DFT results

r2SCAN gives the N-S pair, with N interstitial and S substituting off-center for Al, in cubic Al (#225) (periodic simulation cell of 108 sites) a pair separation r(N–S) for the most stable structure identified of 3.15 angstrom. r2SCAN predicts that the N_i–S_Cu defect pair in cubic Cu (#225) (periodic simulation cell of 108 sites) has a pair separation r(N–S) for the most stable structure identified of 3.36 angstrom. ωB97X-D3(BJ) predicts that gaseous NS (name: nitrogen monosulfide) has a R_N–S of 1.482 angstrom.